Computed values

Calculations on gaseous Ru(CO)(PMe3)⁻ (anion of: carbonyl(trimethylphosphine)ruthenium) with ωB97M-V//ωB97X-D3(BJ) yield a multiplicity of the most stable spin state of 2. With ωB97M-V//ωB97X-D3(BJ), we obtain for gaseous ReBr⁺ (cation of: rhenium monobromide) a multiplicity of the most stable spin state of 6. Calculations on gaseous CoH(chd)⁻ (anion of: (1,3-cyclohexadiene)hydridocobalt) with ωB97M-V//ωB97X-D3(BJ) (remark: a ground state's spin is unsure) yield a multiplicity of the most stable spin state of 4. With ωB97M-V//ωB97X-D3(BJ), we obtain for gaseous Ni(OAc)⁻ (anion of: (acetato)nickel) (remark: a ground state's spin is unsure) a multiplicity of the most stable spin state of 3.